Calculated properties

BaCuSn₂S₄ (#63) by HSE => calculated band gap with spin-orbit coupling 0.00 eV
Ba₂ScMg₂Bi₄ (#12) by r2SCAN+rVV10 => calculated band gap with spin-orbit coupling 0.00 eV
Na4Pa3NbN8 (R-3m) by HSE => calculated band gap with spin-orbit coupling 2.11 eV
PtAuBi₄ (#14) by r2SCAN+rVV10 => calculated band gap with spin-orbit coupling 0.00 eV
Zr₆Sn₂O (#128) by r²SCAN => calculated band gap with spin-orbit coupling 0.00 eV
In₁₂Bi₃Sb (#123) by HSE => calculated band gap with spin-orbit coupling 0.00 eV
Y₆Ge₂SbS₃ (#12) by r²SCAN => calculated band gap with spin-orbit coupling 0.00 eV
BaPt₂ZnGa (#119) by r²SCAN => calculated band gap with spin-orbit coupling 0.00 eV